Simulation summary

otherwise H-covered Si(110), band of the Si-Cl stretch of Cl bonded to Si (mixed with the motion of the slab's own bonds; 2 modes per cell) at the reacting site after the step SiH2Cl2(g) → SiH2Cl* + Cl* (at two bonded surface atoms (bare Si and bare Si)), 1.3 nm² cell
functional: r2SCAN+rVV10
remark: not checked against measurements; this method's intensities are noisy on Si and Ge, and weak ones by twofold or more; the product may have lower forms
integrated IR absorption intensity per cell, polarised along the surface normal: 39 km/mol

SH/H-terminated Ge(100)-(2×1) (one of each per dimer, all SH on the same side of the dimer row), band of the bend of GeH bonded to three Ge (8 modes per cell), 1.3 nm² supercell
functional: r2SCAN+rVV10
remark: not checked against measurements; this method's intensities are noisy on Si and Ge, and weak ones by twofold or more
integrated IR absorption intensity per cell, polarised along the surface normal: 1.7 km/mol